| formula | symmetry | system | method | remark | result |
|---|---|---|---|---|---|
| gas-phase reaction Co(acac)(cod) + H2 → CoH(cod) + Hacac | - | acac: acetylacetonato, cod: 1,5-cyclooctadiene | PBE0-D3(BJ) | not checked against measurements; a ground state's spin is unsure | reaction enthalpy change, ΔH_rxn (298 K) 172.4 kJ mol⁻¹; reaction entropy at 298 K and 1 bar 83 J/(mol K) |
| monolayer H-MoSTe (Te-Mo-S from bottom to top) on monolayer MoSe2 with AbA BaB stacking | - | sites lettered from the bottom, anions in capitals, strained to a common lattice | optB86b-vdW | not checked against measurements | electrostatic potential jump from the vacuum below to the vacuum above -1315.2 mV; interlayer shear mode (SM) frequency for rigid layers 19.7 cm-1; interlayer breathing mode frequency in the rigid-layer approximation 30.5 cm-1 |
| Al(CH3)3 adsorbed on Al-terminated θ-CuAl2(001) precovered with 2.2 hfac per nm² | - | 1.83 nm² cell, hfac: hexafluoroacetylacetonate | r2SCAN+rVV10//rev-vdW-DF2 | the same calculation in rev-vdW-DF2 missed its lab check on clean surfaces; the layer rearranges into a lower form than its reference; the search may have missed a lower arrangement of the layer | adsorption energy, with more negative values meaning stronger binding -0.64 eV |
| bare W(110) | - | ordered monolayer of the alkyne C20H38 (R-C≡CH → RCC* + ½ H2, R = octadecyl), 4.72 molecules per nm², 1 per cell | r2SCAN+rVV10 on rev-vdW-DF2 geometries | not checked against measurements | per-molecule reaction energy ΔEr (from the uncoated surface and gaseous reactant, ΔEr < 0 favorable) -5.48 eV; bare-substrate work function 5.02 eV |
| a-Si:H (10% H, H12Si108 cell) | - | reaction Si-H + H2O → Si-OH + H2 of one molecule with one Si-H bond, lowest found in a search over such bonds | r2SCAN+rVV10 | barely checked against measurements; a learned potential made the glass; some cells of the glass have a lower form; probably about 0.2 eV too low, to judge by coupled cluster on molecules | barrier height ΔE‡ relative to the infinitely separated molecule and glass 1.11 eV |
| a-InGaZnO4 (cooling rate 3 K/ps) | - | O atom (bonded to 2 In, 1 Ga and 1 Zn; 2.78 Å from the defect) at interstitial H (charge -1; as a hydroxyl; nearest metals In at 2.3 Å, Ga at 2.5 Å, In at 2.5 Å, Ga at 2.8 Å and Zn at 3.0 Å) | r²SCAN | such values missed their lab check; a learned potential made the glass; metals trap two of the electrons, and in HSE06 such forms are almost never as stable as charge +1 | oxygen-17 quadrupolar coupling C_Q -1.67 MHz; asymmetry parameter η of the electric field gradient tensor 0.34 |
| zinc-blende Si0.5Ge0.5 | - | Ag_Si, an ordered alloy, in its lowest form at each charge | DD-r2SCAN | the spin is unsure; not checked against measurements | algebraically smallest eigenvalue of Pij, the elastic dipole tensor, in the -1 charge state with EF at the valence-band edge (positive if the crystal expands) 0.6 eV; middle of the three eigenvalues of the elastic dipole P, charge state q = -1, Fermi level pinned at the VBM, P > 0 for expansion 1.6 eV; largest elastic dipole eigenvalue at charge -1, Fermi energy at the valence-band maximum (positive if the lattice expands) 9.2 eV |
| the gas-phase dissociative ionization e⁻ + Ti(C5Me5)(OMe)2 → Ti(OMe)2 + C5Me5⁺ + 2 e⁻ | - | - | ωB97M-V//ωB97X-D3(BJ) | not checked against measurements | 0 K thermochemical limit for the reaction 10.73 eV |
| substitutional W on Si sites at the Σ11 (113)[1-10] symmetric tilt grain boundary of fluorite-type CoSi2 | - | one solute atom per 0.94 nm² | RPBE | not checked against measurements; the fracture surfaces are metastable | Rice-Wang change in work of separation per solute atom, solute at its most stable site on either fracture surface (negative if embrittling) -0.32 eV |
| wurtzite GaN | P63mc | Ga on N's site, in its lowest form at each charge | DD-r2SCAN | not checked against measurements | (+1/0) level relative to the valence band maximum 2.37 eV; pressure coefficient of the (+1/0) charge transition level with respect to the valence band edge 3 meV/GPa; linear pressure coefficient of E_CBM − ε(+1/0) 34 meV/GPa |
| wurtzite-structure GaN with 33.3% of its cation sites occupied by In | - | (0001) film at -3% biaxial strain, one quasi-random Ga32In16N48 cell, single domain | r²SCAN | the same calculation in r2SCAN+rVV10 missed its lab check | piezoelectric modulus d33,f of a laterally clamped film along the surface normal 1.42 pm/V |
| cation–anion codoped Pca2₁ ZrO2 (Ga on 12.5% of cation sites, F on 6.25% of anion sites) | - | stress-free, one quasi-random Zr28Ga4O60F4 cell | r2SCAN+rVV10 | - | density 5.934 g/cm^3; effective polar optical phonon frequency 266 cm-1 |
| AlN with 33.3% cation-site Lu doping in the layered-hexagonal (h-BN-type) phase, layers held planar | - | clamped to the wurtzite phase's (0001) plane at 0% biaxial strain, one quasi-random Al32Lu16N48 cell | PBEsol | not checked against measurements | energy relative to the wurtzite film 280.0 meV per formula unit |
| amorphous mixed oxide of indium, gallium and zinc in the atomic proportions 1:3:2 | - | O atom (bonded to 1 In, 1 Ga and 1 Zn; 3.87 Å from the defect) at interstitial H (charge -1; as H on metal; nearest metals In at 1.8 Å, Zn at 2.0 Å, In at 2.8 Å, Ga at 2.9 Å and Zn at 3.2 Å) | LAK on r2SCAN geometries | such values missed their lab check; a learned potential made the glass; usually not the lowest form at this charge | oxygen-17 quadrupolar coupling C_Q 3.37 MHz |
| α-quartz silica | - | Mg_Si–F_i complex, charge -2, spin 1/2, about C1 symmetry | HSE06 | - | spin population summed over all F atoms 0.10 electrons; spin population summed over all Mg atoms 0.00 electrons; spin population summed over all O atoms 0.91 electrons; spin population summed over all Si atoms -0.02 electrons |
| nitrogen incorporated in place of oxygen in an amorphous oxide of In, Ga and Zn in the atomic ratio 1:1:2 | - | at an O site originally bonded to Ga at 1.79 Å, Ga at 1.85 Å, Zn at 1.94 Å | HSE06 (relaxed in HSE06) | a learned potential made the glass; not checked against measurements, and a related check on crystals missed; one site in one model | (+1/0) level's depth below the conduction band minimum 0.68 eV; (0/−1) level's depth below the conduction band minimum 1.16 eV; (+1/−1) level relative to the valence band maximum 1.64 eV; (+1/0) level relative to the valence band maximum 1.88 eV; (0/−1) level relative to the valence band maximum 1.41 eV |
| an O vacancy in amorphous In-Ga-Zn oxide (In:Ga:Zn = 2:1:1) | - | 171-atom sample no. 3, Fermi level at the conduction band minimum, against ½O2 | r²SCAN | a learned potential made the glass; not checked against measurements | E_f at the most stable site (q = +2) 1.63 eV; E_f at the most stable site (q = 0) 2.63 eV |
| CH3 on Si-terminated NbSi2(10-12) | - | - | r2SCAN+rVV10//rev-vdW-DF2 | the same calculation in rev-vdW-DF2 missed its lab check | adsorption energy, with more negative values meaning stronger binding -2.52 eV; ΔEf [CH4(g)/H2(g) reference] -0.17 eV |
| Ni(CH2CHCH2)(CH2CHCH)* → Ni(CH2CHCH2)* + CH2CHCH* over Ni-terminated δ-Ni2Si (100) (b < a < c) | - | - | optB88-vdW//rev-vdW-DF2 | this method puts whole depositions too far uphill | ΔE_rxn (species adsorbed separately) 0.00 eV |
| MoF3Cl2⁻(g) → MoF2Cl2⁻(g) + F(g) | - | - | ωB97M-V//ωB97X-D3(BJ) | not checked against measurements | fragmentation energy at 0 K 4.70 eV |
| the gas-phase ion-pair formation e⁻ + Hacnac → CH3NHC(CH3)CHCO⁺ + CH3⁻ + e⁻ | - | parent molecule: 4-methylamino-3-penten-2-one | ωB97M-V//ωB97X-D3(BJ) | not checked against measurements | 0 K thermochemical limit for the reaction 9.04 eV |
| the reaction RuF5* + AlH2* → RuF4* + AlH2F* on Al-terminated RuAl(100) | - | - | r2SCAN+rVV10//rev-vdW-DF2 | the same calculation in rev-vdW-DF2 missed its lab check | activation energy relative to the separately adsorbed reactants 1.05 eV |
| amorphous In-Zn oxide (In:Zn = 1:2) | - | In atom (neighbours O at 2.09, 2.15, 2.20, 2.25, 2.33 and 2.35 Å; nearest metal Zn at 3.20 Å; 3.96 Å from the defect) at interstitial H (charge 0; as H on metal; nearest metals Zn at 1.8 Å, Zn at 2.0 Å, In at 2.2 Å, Zn at 3.1 Å and Zn at 3.1 Å) | r²SCAN | a learned potential made the glass; the structure isn't a minimum in HSE06; this form is never the stable one in HSE06 | integrated s spin density within the atom's PAW sphere -0.001 electrons; p contribution to the atom's net spin in its projector augmented-wave (PAW) sphere -0.001 electrons; d-projected spin population within the atomic PAW sphere 0.001 electrons |
| unsupported 6-cation-layer HfO2 (011) slab cleaved from the monoclinic P21/c phase | - | bare | HSE06 on r2SCAN+rVV10 geometries | not checked against measurements; the k-mesh can miss a band edge | average ionization potential of the two surfaces 7.01 eV; electron affinity averaged over both surfaces 1.69 eV; calculated E_gap (counting any surface states) 5.32 eV |